(100) ZrMo4 surface (space group #87), 14.3 Å slab | LDA (remark: doubtful: it includes the strain energy of another functional's geometry) | surface energy: 2.89 J/m2
(100) Sr2Pd2Ag surface (space group #127), 7.4 Å slab | WC (remark: doubtful: it includes the strain energy of another functional's geometry) | surface energy: 0.95 J/m2
(110) Ir3Rh5 surface (space group #123), 9.5 Å slab | optB88-vdW (remark: doubtful: it includes the strain energy of another functional's geometry) | surface energy: 2.88 J/m2
(001) BaNiGe surface (space group #64), 11.6 Å slab | r2SCAN | surface energy: 1.09 J/m2